Simulation summary

| Formula | Space group | Case | Theory | Remark | Phonon frequency (below which 50% of the heat is carried) [THz] | Phonon mean free path (below which 50% of the heat is carried) [nm] |
|---|---|---|---|---|---|---|
| BN | F-43m | W on B's site, neutral, 1 unpaired electron, 1e20 defects/cm³, 300 K, relaxation-time approximation | HSE06 (partly with r²SCAN force constants) + T-matrix and Boltzmann transport | the same calculation in r2SCAN missed its lab check; leaves out scattering by the defect's spin or reorientation; from a small supercell, whose images affect the defect strongly; the force constants are rough | 12 | 84 |
| α-Al2O3 | R-3c | interstitial P, charge +3, no free-carrier scattering, 1e20 defects/cm³, 300 K, relaxation-time approximation | PBEsol (partly with r²SCAN force constants) + T-matrix and Boltzmann transport | the same calculation in r2SCAN missed its lab check on dopants that give free carriers; the defect's scattering is probably a little low | 3.7 | 70 |
| 3C-SiC | F-43m, #216 | K incorporated on the Si sublattice, defect density 1e20 cm-3, +1 charge state, 2 unpaired spins, 300 K, BTE-RTA, electron-phonon scattering not included | HSE06 (partly with r²SCAN force constants) + T-matrix and Boltzmann transport | the same calculation in r2SCAN missed its lab check on dopants that give free carriers; the defect's scattering is probably a little low; leaves out scattering by the defect's spin or reorientation; may not be converged in the phonon mesh | 2.1 | 1700 |
| diamond cubic Si | - | Pt interstitial defect, 1e20 neutral defects per cm³ at 300 K, in the relaxation time approximation | r²SCAN + T-matrix and Boltzmann transport | this method missed its lab check; rough, as an atom is too loosely held to be harmonic | 3.2 | 73 |
| bixbyite In2O3 | - | O vacancy, charge state +2, free-carrier scattering neglected, defect concentration 1 × 10²⁰ cm⁻³, T = 300 K, RTA | r²SCAN + T-matrix and Boltzmann transport | this method missed its lab check on dopants that give free carriers; the defect's scattering is probably a little low; the change in the bonds probably reaches beyond the atoms calculated; a lower structure may have been missed; this charge state may not be the stable one | 1.4 | 120 |
| wurtzite AlN | P6_3mc, #186 | Fe interstitial defect, charge state +2, free-carrier scattering neglected, defect concentration 1 × 10²⁰ cm⁻³, T = 300 K, RTA | HSE06 (partly with r²SCAN force constants) + T-matrix and Boltzmann transport | the same calculation in r2SCAN missed its lab check on dopants that give free carriers; the defect's scattering is probably a little low | 3.5 | 410 |
| β-Ga2O3 | C2/m | Fe on Ga's site, octahedral Ga site, charge +2, 3 unpaired electrons, no free-carrier scattering, 1e20 defects/cm³, 300 K, relaxation-time approximation | r²SCAN + T-matrix and Boltzmann transport | this method missed its lab check on dopants that give free carriers; the defect's scattering is probably a little low; leaves out scattering by the defect's spin or reorientation; the change in the bonds probably reaches beyond the atoms calculated | 2.1 | 81 |
| MgO | Fm-3m | Ni on Mg's site, charge +2, no free-carrier scattering, 1e20 defects/cm³, 300 K, relaxation-time approximation | PBEsol (partly with r²SCAN force constants) + T-matrix and Boltzmann transport | the same calculation in r2SCAN missed its lab check on dopants that give free carriers; the defect's scattering is probably a little low | 5.8 | 31 |